DFT results

Compound  Case  Method  Remark  Share of the named motion in the band [%]
a-SiO2 (4.1 OH/nm²)  band of the rock of CH3 bonded to Si (mixed with the symmetric Si-O stretch of O bonded to two Si; the 2nd highest in wavenumber of 3 such; 2 modes per cell) at the reacting site after the step O-H* + O-SiMe2(NMe2)* → (O)2SiMe2* + HNMe2 (earlier: SiMe2(NMe2)2 binds at O-H and loses NMe2 as HNMe2), in-plane cell area of 1.5 nm²  r2SCAN+rVV10  one small patch, and a learned potential made the glass; the product may have lower forms  51
Si(100)-(2×1), with one H on each dimer atom  band of the Ru-C stretch of CH bonded to two C and Ru (mixed with the motion of the slab's own bonds; Ru-Si stretch of Si bonded to Ru and four Si; the lower in wavenumber of 2 such; one mode per cell) at the reacting site after the step Si-H* + RuCp2 → Si-Ru(C5H5)* + CpH, 1.2 nm² cell  r2SCAN+rVV10  the product may have lower forms; less sure, as it couples to atoms that were held  53